Calculated properties

hydroxylated monoclinic HfO2(-111) surface (2.3 terminal OH/nm², 2.3 bridging OH/nm²), surface Hf atom (bonded to 6 O, and to Cl of the adsorbate; 1.9 Å below the adsorbate-free surface's top heavy atom; one of 3 alike) beside reacted GeCl4 (split into Cl3Ge (on Hf and O) and Cl (on Hf)), areal coverage of 0.76 per square nanometer by r2SCAN on r2SCAN+rVV10 geometries (remark: other products may be lower) → ground-state q_Bader(Hf) 2.60 e, Bader charge of Hf with the core hole (hole charge included) 2.73 e
RuCl4 + CH3 → RuCl3 + CH3Cl (abstraction, gas phase) by CCSD(T)//ωB97X-D3(BJ) (remark: the same calculation in ωB97M-V missed its lab check on activation energies; a ground state's spin is unsure; its basis overbinds saddles with such heavy atoms, so the barrier is probably too low) → H(TS) − H(separated reactants) at 298 K on the quartet path -51.9 kJ/mol
wurtzite beryllium oxide (space group P63mc, No. 186), Pb atom occupying a Be lattice site by DFT-r2SCAN → number of unpaired spins in charge state +2 0.0, number of unpaired spins in charge state +1 1, number of unpaired spins in charge state 0 0.0, number of unpaired spins in charge state -1 1, number of unpaired spins in charge state -2 0.0, number of unpaired spins in charge state -4 0.0
β-silicon nitride (space group P63/m, No. 176), vacancy–H complex (V_Si–H_i), μ_tot(q = 0) = 1 μB, μ_tot(q = -1) = 0 μB by HISS (remark: such values missed their lab check) → emission linewidth at 0 K for electron capture by the 0 charge state 0.70 eV
bare Cu(100) surface, C atom (bonded to H and 2 C, and to Cu of the surface; one of 5 alike) of intact adsorbed aniline, areal coverage of 0.99 per square nanometer by r2SCAN ΔSCF on r2SCAN+rVV10 geometries (remark: not checked against measurements) → core-level C 1s binding-energy shift (relative to C bonded to H and 2 C in gaseous aniline, a mean over 5 such atoms, after adding the adsorbate-free surface's work function) -0.58 eV, initial-state part of the C 1s shift (relative to C bonded to H and 2 C in gaseous aniline, a mean over 5 such atoms, after adding the adsorbate-free surface's work function) 2.29 eV, final-state (screening) part of the C 1s shift (relative to C bonded to H and 2 C in gaseous aniline, a mean over 5 such atoms, after adding the adsorbate-free surface's work function) -2.87 eV
ordered Mg0.125Zn0.875Se (space group F-43m, No. 216), P atom occupying a Zn lattice site, ordered alloy, 24g, Se×4 at 2.46 Å on average by DFT-HSE06 (remark: the host's gap may be too narrow) → (1+/0) CTL above the VBM 1.68 eV, (1+/0) CTL below the CBM 0.82 eV, (0/1−) CTL above the VBM 2.04 eV, (0/1−) CTL below the CBM 0.45 eV
nickel monoaluminide (space group Pm-3m, No. 221), vanadium diffusion via vacancies, substitutional on the Ni site, paired with V_Ni by optB86b-vdW on r2SCAN geometries (remark: the same calculation in r2SCAN missed its lab check; an upper bound) → Q at fixed vacancy concentration 2.46 eV
Ti2CN (space group I41/amd, No. 141), O bound to the Ti vacancy, 5-fold Ti-coordinated O, matrix C moved away from the lattice positions, vacancy E_f included, relative to O in O2(g) and removed Ti in its elemental phase by PBEsol on rescaled r2SCAN geometries (remark: not checked against measurements) → E_sol (no ZPE) 2.11 eV, E_sol incl. r2SCAN ZPE 2.13 eV
polar orthorhombic (Pca21) HfO2 with Mg on 6.25% of the cation sites and compensating vacancies on 3.12% of the O sites, (111) film at 0% biaxial strain, one quasi-random Hf30Mg2O62 cell, uniform polarization reversal through the tetragonal structure by r2SCAN+rVV10 (remark: the tetragonal structure is distorted) → average anion displacement during polarization switching, measured against the cations 0.505 Å, effective charge of an anion over its travel -1.96 e
a bilayer of WSSe (S-W-Se from the bottom) on WSSe (Se-W-S from the bottom) sliding from AbA BcB to AbA CaC stacking, at -2% biaxial strain, sites lettered from the bottom, anions in capitals by DFT (LDA) (remark: not checked against measurements) → energy per unit length of a shear soliton (FK model) 1.170 eV/nm, γDW (tensile, Frenkel-Kontorova) 1.829 eV/nm, domain wall (DW) width (tensile type, Frenkel-Kontorova estimate) 6.40 nm
nickel, vacancy-assisted diffusion of substitutional Zn on Ni sites, path: the lowest for long-range travel by DFT-PBEsol (remark: the same calculation in RPBE missed its lab check) → lowest principal component of the activation elastic dipole tensor, transition state minus the orientation average of the ground state (positive if the crystal expands) -1.2 eV, middle eigenvalue of ΔP = P_saddle − ⟨P_ground state⟩, with ⟨ ⟩ the average over orientations (positive for lattice expansion) -0.1 eV, largest principal value of the saddle-point elastic dipole tensor relative to the orientationally averaged ground-state dipole tensor (positive for lattice expansion) 8.2 eV
*CH2CHCH + *O → *CHCHCH + *OH on Pt(111) by optB88-vdW//rev-vdW-DF2 (remark: the same calculation in rev-vdW-DF2 missed its lab check) → activation energy relative to the separately adsorbed reactants 1.26 eV